{"compound": "α-cristobalite SiO₂(101) surface with 4.9 NH₂ groups per nm²", "system": "etch step (*O)SiF3 + Cl2(g) → *OCl + SiClF3(g) (Cl2 breaking the last Si-O back bond; once the site has reacted with 2 HF), computational cell spanning 1.63 nm² in the surface plane", "method": "transition-state theory on r2SCAN+rVV10", "remark": "this method missed its lab check on barriers; a lower path may exist; the surface is metastable, as it has a lower form", "log10 reaction rate (s⁻¹ per free site, from gas, 1 Torr, 25 °C)": -43.6, "log10 reaction rate (s⁻¹ per free site, from gas, 1 Torr, 250 °C)": -24.1, "log10 reaction rate (s⁻¹ per free site, from gas, 1 Torr, 600 °C)": -13.6, "log10(k/s⁻¹) for barrier crossing from the adsorbed state at 25 °C": -41.7, "log10(k/s⁻¹) for barrier crossing from the adsorbed state at 250 °C": -18.6, "log10(k/s⁻¹) for barrier crossing from the adsorbed state at 600 °C": -6.3}
{"compound": "(1̄11) facet of monoclinic HfO₂ hydroxylated to 2.3 terminal and 2.3 bridging OH sites per nm²", "system": "band of the bend of OH bonded to Hf (one mode per cell) at the reacting site before the step O-H* + MoF6 → O-MoF5* + HF, cell covering 1.3 square nanometres", "method": "rev-vdW-DF2", "remark": "not checked against measurements; other bonds also changed, which the equation doesn't show", "IIR per cell (E ⊥ surface) [km/mol]": 23}
{"compound": "slab model of the tetragonal ZrO₂ (110) surface (P42/nmc, free-standing, 6 cation layers)", "system": "hkl in the 3.6 × 3.6 × 5.2 Å cell setting, O → 2 Cl substitution at a coverage of 1 per 26 Å² on each surface", "method": "r2SCAN+rVV10", "remark": "not checked against measurements; it may have no barrier to the lower form; only metastable", "E − E_min (E_min: lowest energy found for this film) [meV per cation]": 70}
{"compound": "wurtzite zinc oxide", "system": "substitutional Re impurity at the Zn site, total magnetic moment 1 μB for q = +4 and 2 μB for q = +3", "method": "HISS", "remark": "an unsure charge correction; such values missed their lab check", "structural relaxation energy of the q = +4 state from the atomic positions of the q = +3 state [eV]": 1.07, "S (q = +4, from the q = +3 geometry)": 34, "effective vibrational quantum ħΩ at charge +4 along the generalized coordinate Q between charge states +4 and +3 [meV]": 28, "structural relaxation energy of the q = +3 state from the atomic positions of the q = +4 state [eV]": 1.16, "S (q = +3, from the q = +4 geometry)": 35, "effective vibrational quantum ħΩ at charge +3 along the generalized coordinate Q between charge states +4 and +3 [meV]": 29}
{"compound": "gas-phase ligand exchange AlF3 + Si(CH3)3(N(CH3)2) → Al(N(CH3)2)F2 + SiF(CH3)3", "method": "r2SCAN-D4//ωB97X-D3(BJ)", "remark": "not checked against measurements; the saddle lies below the separated products", "ΔH‡(298 K) relative to separated reactants on the singlet surface [kJ/mol]": -60.3}
{"compound": "wurtzite gallium nitride", "system": "substitutional Pt impurity at the Ga site, charge +1, spin 1, about Cs symmetry, nucleus: Ga with 4 N at 1.94 to 1.95 Å, 3.28 Å from the atom with the most spin, mean of 2 alike", "method": "DD-PBE0 on HSE06 geometries", "remark": "the ground state is unsure; rough, as it's sensitive to the k-mesh; the isotropic part lacks core polarization", "isotropic hf interaction constant a of ⁶⁹Ga [MHz]": -8.57, "dipolar hyperfine coupling T(⁶⁹Ga) (A∥ = A_iso + 2T) [MHz]": 1.23}
{"compound": "N out-diffusion at the Mo/Si-terminated tetragonal MoSi₂(110) surface", "system": "3 N adatoms per cell (5.6 per nm²), the least tightly bound one going from its lowest-energy absorbed state 2.15–4.3 Å deep to the lowest-energy one up to 2.15 Å deep, the rest staying on the surface", "method": "rev-vdW-DF2", "remark": "not checked against measurements", "overall activation energy (no ZPE) [eV]": 0.64, "ZPE correction to the activation energy [eV]": -0.03, "pre-exponential factor k0 of the rate coefficient at 300 °C [s⁻¹]": 9.1e+12}
{"compound": "alpha-alumina", "space_group": "R3̄c, #167", "system": "interstitial Al, C3 geometry, q = +1", "method": "PBEsol at r2SCAN's lattice", "interatomic distance d_Al–O from the defect Al, averaged over 3 adjacent O atoms [Å]": 1.951}
{"compound": "CuCl₂(s)", "space_group": "C2/m", "system": "etch reaction CuCl2(s) + 2 SMe2(g) → CuCl2(SMe2)2(g)", "method": "RPBE//r2SCAN+rVV10", "remark": "only r2SCAN+rVV10 has a lab check's verdict", "ΔE_overall per atom removed [eV]": -0.62}
{"compound": "hexagonal lanthanum oxide", "space_group": "P3̄m1, #164", "system": "substitutional Fe impurity at the La site", "method": "DFT (r2SCAN)", "number of unpaired spins in charge state +3": 2, "number of unpaired spins in charge state +2": 3, "number of unpaired spins in charge state +1": 4, "number of unpaired spins in charge state 0": 5, "number of unpaired spins in charge state -1": 4, "number of unpaired spins in charge state -2": 3}
{"compound": "silicon-I", "system": "substitutional Au complexed with C at an interstitial site, total magnetic moment 0 μB for q = -1 and 1 μB for q = -2", "method": "HSE06 + one-dimensional multiphonon theory", "remark": "the same atoms are lower as another defect; the spin is unsure; may be a broken-symmetry spin state; such values missed their lab check badly, and real capture can be far faster", "direct multiphonon electron capture cross-section at 300 K, charge state -1 [cm²]": 2.9e-17, "direct multiphonon electron capture cross-section at 150 K, charge state -1 [cm²]": 1.5e-17, "direct multiphonon electron capture cross-section at 450 K, charge state -1 [cm²]": 3.5e-17, "direct multiphonon rate coefficient for electron capture at T = 300 K into the defect with initial charge q = -1 [cm³/s]": 6e-10, "Eσ for electron capture near 300 K, initial charge state q = -1 [eV]": 0.02}
{"compound": "alpha-quartz germanium dioxide", "space_group": "P3₁21, #152", "system": "substitutional Al impurity at the Ge site complexed with a vacancy on the O sublattice, charge 0, spin 1/2, about C1 symmetry, nucleus: Ge with 3 O at 1.76 to 1.78 Å, with the most spin", "method": "DD-PBE0 on HSE06 geometries", "remark": "the isotropic part lacks core polarization", "⁷³Ge Fermi contact hyperfine interaction [MHz]": -660, "⁷³Ge axial hyperfine parameter b (defined by A∥ = a + 2b) [MHz]": -23.1}